Simulation summary

crystal  system  theory  remark  log10 of the uptake rate on Ru(0001) over that on SiOCH (150 °C)  log10 of the uptake rate on Ru(0001) over that on SiOCH (250 °C)  log10 of the uptake rate on Ru(0001) over that on SiOCH (350 °C)
bare Ru(0001) versus methylated amorphous SiO2 (a model of SiOCH), with 2.8 Si-CH3 and 1.4 OH per nm²  initial uptake of tricarbonyl(trimethylenemethane)ruthenium after the inhibitor acetic acid (100 Pa; a full layer wherever it stays), precursor at 10 Pa  transition-state theory on rev-vdW-DF2//r2SCAN+rVV10 (no better than guessing on published processes)  this method missed its lab check on sticking probabilities; first steps on ideal surfaces, not a film's selectivity; one patch of a glass that a learned potential made; the slab may have a lower form; this approach missed its lab check on selectivity; uptake on Ru(0001) is rough; uptake on SiOCH may be too high  -8.9  -7.3  -6.2